First-principles data

Within TASK on r²SCAN geometries, Cl-doped cubic SrTiO$_3$ (Pm-3m) with 4.17% of the O sites substituted (2.1×10²¹ cm⁻³) (periodic array of neutral dopants, at the undoped r2SCAN lattice, no spin-orbit coupling) (remark: the same calculation in HSE06 missed its lab check; forms that distort the whole host were lower) is found to have a m*$_e$,opt of 0.798 mₑ and a ħω_p of 1.90 eV. Br_S-doped cubic ZnS (F-43m) at 3.12% S-site occupancy (8.0×10^20 cm^-3) (periodic array of neutral dopants, at the undoped r2SCAN lattice, no spin-orbit coupling) was studied in LAK on r²SCAN geometries (remark: the same calculation in HSE06 missed its lab check; the sampled k-points may miss some valleys), where its m*$_e$,opt equals 0.468 mₑ and its ħω_p equals 1.53 eV.